DFT results

r²SCAN gives Cu4 O3 Zn1 [P6_3/mmc, No. 194] a density of 7.53 g/cc, an E_compound − E_competing phases of 214 meV atom⁻¹, a cohesive energy of the solid of 3.78 eV per atom and a Fermi-level density of states of 0.53 per eV per atom.
r²SCAN gives La1 N3 Yb2 [P6_3/mmc, No. 194] a density of 9.75 g/cc, an E_compound − E_competing phases of 186 meV atom⁻¹, a cohesive energy of the solid of 5.09 eV per atom and a Fermi-level density of states of 0.67 per eV per atom.
r2SCAN+rVV10 gives In1 Mn2 Te5 Ti1 [P4/mmm, No. 123] a density of 6.07 g/cc, an E_compound − E_competing phases of 323 meV atom⁻¹, a cohesive energy of the solid of 3.30 eV per atom and a Fermi-level density of states of 0.45 per eV per atom.
r²SCAN gives As1 Cr3 [Pm-3n, No. 223] a density of 7.31 g/cc, an E_compound − E_competing phases of 271 meV atom⁻¹, a cohesive energy of the solid of 3.26 eV per atom and a Fermi-level density of states of 0.59 per eV per atom.
r²SCAN predicts that LaNbO4 [P3121] has a density of 4.23 g/cc and a cohesive energy of the solid of 6.84 eV per atom. Measurements on LaNbO4 (monoclinic, C2/c) find a density of 5.906 g/cm³ (powder, X-ray density, XRD unit cell).
r2SCAN+rVV10 gives P2 Rh1 W3 [P2_1/m, No. 11] a density of 14.28 g/cc, an E_compound − E_competing phases of 220 meV atom⁻¹, a cohesive energy of the solid of 6.56 eV per atom and a Fermi-level density of states of 0.57 per eV per atom.
GGA-PBEsol predicts that Co5 La4 Ru1 [C2/m, No. 12] has a density of 8.49 g/cc, an E_compound − E_competing phases of 11 meV atom⁻¹ and a Fermi-level density of states of 0.80 per eV per atom.
r²SCAN gives Cu2 F6 Tc1 [P-31m, No. 162] a density of 5.14 g/cc, an E_compound − E_competing phases of 106 meV atom⁻¹ and a cohesive energy of the solid of 4.02 eV per atom.